Computed values

Compound & Space group & Theory & Result \\
\hline
rhombohedral RaSn$_3$Br$_8$ & R-3m, no. 166 & r2SCAN+rVV10 & hole effective mass in the ab plane 1.5 m_e; hole effective mass along c 1.7 m_e \\
monoclinic BaPO$_3$F & P2$_1$/c, no. 14 & r²SCAN & hole effective mass along a direction 4° from [101] 7.2 m_e; hole effective mass along a direction 3° from [10−1] 22 m_e; hole effective mass along the b axis 34 m_e \\
monoclinic K$_3$Na$_2$InBr$_6$ & C2/m, no. 12 & r2SCAN+rVV10 & hole mass 2° off the c-axis 2.1 m_e; hole effective mass along the b axis 6.2 m_e; hole effective mass at 2° from the normal to the bc plane 29 m_e \\
orthorhombic C$_9$H$_{14}$Cl$_3$HgN & Ama2, no. 40 & r2SCAN+rVV10 & hole eff. mass (a direction) 1.1 m_e; hole effective mass along the b axis 19 m_e; hole effective mass along c 26 m_e \\
Tl2UOF5 & I4mm & r2SCAN+rVV10 & hole effective mass in the ab plane 28 m_e \\
orthorhombic ZnRu(NH$_3$)$_4$(NO)(OH)Cl$_4$ & Cmc2$_1$, no. 36 & r2SCAN+rVV10 & hole eff. mass (a direction) 37 m_e; hole effective mass along c 39 m_e \\
BiNi2ScO6 & R3 & r2SCAN+U & hole effective mass in the ab plane 5.9 m_e; hole effective mass along c 4.0 m_e \\
tetragonal CdFeCl$_4$ & I-4, no. 82 & r2SCAN+U+rVV10 & hole effective mass in the ab plane 8.9 m_e; hole effective mass along c 33 m_e \\